First-principles data

At the ωB97M-V/SMD//B3LYP-D4 with no outer waters level, [Co(C4H3O6)(H2O)3] in water (octahedral, singlet, ligand bound by 1 alcohol O and 2 carboxyl O, protonated at alcohol O; ligand, in any protonation state: L-tartrate) shows a WBI(Co–O_alcohol) of 0.57, a lowest Co–O(carboxyl) Wiberg bond index of 0.42, a highest WBI among the bonds from Co to the ligand's carboxyl O atoms of 0.45, a min. Co–O(aqua) Wiberg bond order (WBO) of 0.23 and a highest WBI among the Co–H2O bonds of 0.28.